CH2NCH adsorbed on Mo/Si-terminated tetragonal MoSi2(110) by optB88-vdW//rev-vdW-DF2 (remark: the same calculation in rev-vdW-DF2 missed its lab check) => formation energy referenced to gas-phase CH4, NH3 and H2 2.06 eV
Si2 adsorbed on the Al/Ni termination of NiAl(110) by rev-vdW-DF2 (remark: this method missed its lab check) => reaction energy of formation from gaseous SiH4 and gaseous H2 -0.20 eV
amorphous indium gallium zinc oxide (In:Ga:Zn = 3:1:1 in atomic ratio) with interstitial chlorine, position occupied in the -1 charge state by chloride, with In–Cl bond distances of 2.66 and 2.77 Å, εF at the CBM, Cl chemical potential taken from ½Cl2 by HSE06 (relaxed in HSE06) (remark: a learned potential made the glass; not checked against measurements; one site in one model; includes a lasting rearrangement of the glass) => energy required to form the defect in charge state -1 -0.93 eV
CH3CH2CH2 adsorbed on Si-terminated CoSi2(111) by RPBE//rev-vdW-DF2 (remark: the same calculation in rev-vdW-DF2 missed its lab check) => reaction energy of formation from gaseous CH4 and gaseous H2 2.15 eV
substitutional N on the O site in amorphous In-Ga-O (In:Ga = 3:1), O site originally coordinated by Ga (1.93 Å) and three In (2.14, 2.16, 2.27 Å), EF at the CBM, referenced to ½N2 and ½O2 by r2SCAN (remark: a learned potential made the glass; not checked against measurements, and a related check on crystals missed; one site in one model) => energy required to form the defect in charge state +1 4.95 eV, energy required to form the defect in charge state -1 3.99 eV
SiI2OC(CH3)(CHC(CH3)(O)) on the Co/Si termination of CoSi(100) by optB88-vdW//rev-vdW-DF2 (remark: the same calculation in rev-vdW-DF2 missed its lab check; an adsorbate has partly split; some starts fell apart, so it may be short-lived) => E_f vs. CH4(g), H2O(g), SiH4(g), HI(g) and H2(g) -0.07 eV
cyclic adsorbate cyclo[C(CH2CH3)(O)CHCHCHCH] on an Ir(111) slab by rev-vdW-DF2 (remark: this method missed its lab check) => formation energy referenced to gas-phase CH4, H2O and H2 5.52 eV
SiBr2CH3 on the Si-terminated (10-12) surface of NbSi2 by RPBE//rev-vdW-DF2 (remark: the same calculation in rev-vdW-DF2 missed its lab check; some starts fell apart, so it may be short-lived) => formation energy relative to CH4(g), SiH4(g), HBr(g) and H2(g) -1.14 eV
CHC(O)O adsorbed on the Rh(111) surface by r2SCAN+rVV10//rev-vdW-DF2 (remark: the same calculation in rev-vdW-DF2 missed its lab check; the slab's lower magnetic state isn't used) => formation energy referenced to gas-phase CH4, H2O and H2 3.34 eV
extra H atom at an interstitial site near the amorphous Al2O3/amorphous InGaZn4O7 interface, 1.5 Å inside a-Al2O3 from interface 2, coordinated by 1 O (q = +1) or 2 In (q = -1), EF = EV of a-InGaZn4O7, H2 molecule reference by HISS (remark: one site in one model; its depth differs with its charge; not checked against measurements) => formation energy of the -1 charge state 4.54 eV
defect of charge +2 consisting of holes self-trapped as a peroxide in a loosely packed amorphous InGaZnO4 network of density 4.75 g/cm³, on atoms within a few Å of an O site at the top of the valence band, originally bonded to Zn at 2.00 Å, Zn at 2.07 Å, Zn at 2.18 Å, In at 2.20 Å, Fermi level at the conduction band minimum, against the perfect film by HSE06 (remark: a learned potential made the glass; not checked against measurements, and a related check on crystals missed; one site in one model) => energy required to form the defect in charge state +2 4.12 eV
self-trapped holes (a peroxide at charge +2) in amorphous In-Ga-Zn oxide (In:Ga:Zn = 10:1:1), on atoms within a few Å of an O site at the top of the valence band, originally bonded to Zn at 1.91 Å, In at 2.09 Å, In at 2.11 Å, Fermi level at the conduction band minimum, against the perfect film by DD-PBE0 (remark: a learned potential made the glass; not checked against measurements, and a related check on crystals missed; one site in one model) => energy required to form the defect in charge state +2 2.85 eV
N on O's site in amorphous In-Ga-Zn oxide (In:Ga:Zn = 4:2:3), at an O site originally bonded to Ga at 1.80 Å, Zn at 1.89 Å, In at 2.14 Å, Fermi level at the conduction band minimum, against ½N2 and ½O2 by HISS (remark: a learned potential made the glass; not checked against measurements, and a related check on crystals missed; one site in one model) => energy required to form the defect in charge state +1 6.46 eV, energy required to form the defect in charge state -1 3.75 eV
CH3CHC adsorbed on N/Ti-terminated TiN(100) by optB88-vdW//rev-vdW-DF2 (remark: the same calculation in rev-vdW-DF2 missed its lab check) => reaction energy of formation from gaseous CH4 and gaseous H2 3.71 eV
CH3C(C)C(CH3)CHO adsorbed on the Ru(10-15) surface by optB88-vdW//rev-vdW-DF2 (remark: the same calculation in rev-vdW-DF2 missed its lab check) => formation energy referenced to gas-phase CH4, H2O and H2 3.96 eV
WO(C2H4)F3 adsorbed on W(110) by r2SCAN+rVV10//rev-vdW-DF2 (remark: the same calculation in rev-vdW-DF2 missed its lab check) => E_form (ref. W(s), CH4(g), HF(g), H2O(g), H2(g)) -3.71 eV